Crystal; Space group; Case; Method; Remark; Result
La2Pd4BiSb3; P-4m2; -; r2SCAN+D3(BJ)-ATM; -; density of states within about 0.4 eV of the Fermi level 0.399 states/eV per atom
orthorhombic Mo2As2P; Imm2, no. 44; -; r²SCAN; -; "density of states within about 0.4 eV of the Fermi level 0.247 states/eV per atom; energy of mixing from Mo2P3 and Mo2As3 in the P-6m2 structure 30.97 meV/atom"
Y4SiAs2Se; I-4m2; S substituting for As (site 2 of 2), 1 in 8; mBEEF; -; density of states within about 0.4 eV of the Fermi level 0.158 states/eV per atom
hexagonal Y5Si3; P6_3/mcm, no. 193; Pd(Y) center (8-fold site), 5% Pd; r²SCAN; -; density of states within about 0.4 eV of the Fermi level 0.544 states/eV per atom
triclinic Ga8As3Sb5; P1, no. 1; V(Ga)^{0} center (site 6 of 8), 32-atom cell; MS-B86bl; -; density of states within about 0.4 eV of the Fermi level 0.222 states/eV per atom
UTcC2; Pnma; -; GGA-PBEsol; -; density of states within about 0.4 eV of the Fermi level 1.160 states/eV per atom
NbS; P3m1; Cu substituting for Nb, 1 in 18; HSE; -; density of states within about 0.4 eV of the Fermi level 0.455 states/eV per atom
ZrNb2N3; R32; neutral Zr vacancy, 48-atom cell; GGA-PBEsol; -; density of states within about 0.4 eV of the Fermi level 0.330 states/eV per atom
orthorhombic NbW3S6Se2; Amm2, no. 38; -; GFN1-xTB (tight binding); -; density of states within about 0.4 eV of the Fermi level 0.352 states/eV per atom
cubic GdNi7O12; Im-3, no. 204; -; GGA-PBEsol; -; "density of states within about 0.4 eV of the Fermi level 0.689 states/eV per atom; spin polarisation near the Fermi level -16.44 %; largest spin moment on one atom 6.898 μB"
Ta2Ti3C5; R-3m; -; BEEF-vdW; -; density of states within about 0.4 eV of the Fermi level 0.278 states/eV per atom
hexagonal Mn3SnGe2; P6/mmm, no. 191; -; GGA-PBEsol; -; "density of states within about 0.4 eV of the Fermi level 0.619 states/eV per atom; spin polarisation near the Fermi level -5.40 %; largest spin moment on one atom 1.995 μB"
Zr4In2N; I41/amd; -; OFR2; -; density of states within about 0.4 eV of the Fermi level 0.609 states/eV per atom
rhombohedral Sc4Ag2InAl; R-3m, no. 166; V(Sc)^{0} center (next to 4 Ag, 1 Al, 3 In and 6 Sc), 32-atom cell; HSE; -; density of states within about 0.4 eV of the Fermi level 0.501 states/eV per atom
B11 TiAu; -; Zr(Au) center, 25% Zr; N12; -; density of states within about 0.4 eV of the Fermi level 1.200 states/eV per atom
rhombohedral Ti3CrCuTe8; R3m, no. 160; -; vdW-DF-C09; -; "density of states within about 0.4 eV of the Fermi level 0.498 states/eV per atom; spin polarisation near the Fermi level 10.58 %; largest spin moment on one atom 2.976 μB"
orthorhombic MgHfZnCd; Pmmm, no. 47; -; r²SCAN; -; "density of states within about 0.4 eV of the Fermi level 0.380 states/eV per atom; energy of mixing from MgHfZn2 and MgHfCd2 in the P4/mmm structure 28.48 meV/atom"
tetragonal Sc2Ni4GaGe3; P-4m2, no. 115; In(Ge) center (4-fold site), 1 in 12; LDA; -; density of states within about 0.4 eV of the Fermi level 0.657 states/eV per atom
triclinic MgNiZn11; P-1, no. 2; O(i)^{0} center, 26-atom cell; AM05; -; density of states within about 0.4 eV of the Fermi level 0.278 states/eV per atom
orthorhombic La3Fe2Cu2Si4; Immm, no. 71; Cu(La)^{0} center (15-fold site), 33-atom cell; GAM; -; density of states within about 0.4 eV of the Fermi level 0.727 states/eV per atom
tetragonal BaAuZn2Ge; I4mm, no. 107; In(Au) center, 1 in 5; LDA; -; density of states within about 0.4 eV of the Fermi level 0.371 states/eV per atom
Sc3O; P63/mcm; -; GGA-PBEsol; -; density of states within about 0.4 eV of the Fermi level 1.071 states/eV per atom
tetragonal Ru2Al3; I4/mmm, no. 139; Li(Ru) center, 5.56% Li; r²SCAN; -; density of states within about 0.4 eV of the Fermi level 0.271 states/eV per atom
cubic Mn3SnC; Pm-3m, no. 221; Cl(C) center, 1 in 7; r²SCAN; -; "density of states within about 0.4 eV of the Fermi level 0.633 states/eV per atom; spin polarisation near the Fermi level -45.24 %; net spin moment of the cell 76.67 μB; largest spin moment on one atom 3.522 μB"
L12 CoPt3; -; Zr(Pt) center, 1 in 24; GGA-PBEsol; -; "density of states within about 0.4 eV of the Fermi level 1.257 states/eV per atom; spin polarisation near the Fermi level -47.42 %; net spin moment of the cell 20.03 μB; largest spin moment on one atom 1.864 μB"
orthorhombic CrRu3; Imm2, no. 44; V(Cr)^{0} center, 36-atom cell; r²SCAN; -; density of states within about 0.4 eV of the Fermi level 0.939 states/eV per atom
Ti3TaAl2N2; P3m1; C substituting for N (next to 3 Ta and 3 Ti), 1 in 8; mBEEF; -; density of states within about 0.4 eV of the Fermi level 0.392 states/eV per atom
rhombohedral perovskite LaCuO3; -; S(O) center, 1 in 24; HISS; doubtful: the cell isn't fully relaxed; density of states within about 0.4 eV of the Fermi level 0.008 states/eV per atom
CoNi2Ga; P4/mmm; -; LDA; -; "density of states within about 0.4 eV of the Fermi level 1.258 states/eV per atom; spin polarisation near the Fermi level -45.87 %; largest spin moment on one atom 1.071 μB; magnetocrystalline anisotropy (positive for an easy axis) 0.064 meV/atom; magnetocrystalline anisotropy per volume (positive for an easy axis) 0.937 MJ/m³; orbital moment of the most magnetic element 0.089 μB"
orthorhombic Sr3Al2SnGe; Imm2, no. 44; Al(Sn)^{0} center, 35-atom cell; GGA-PBEsol; -; density of states within about 0.4 eV of the Fermi level 0.372 states/eV per atom
tetragonal LaYPd6; P4/mmm, no. 123; -; GGA-PBEsol; -; density of states within about 0.4 eV of the Fermi level 0.475 states/eV per atom
hexagonal Pt2Sn3; P6_3/mmc, no. 194; Ag(Pt) center, 25% Ag; r2SCAN-L; -; density of states within about 0.4 eV of the Fermi level 0.351 states/eV per atom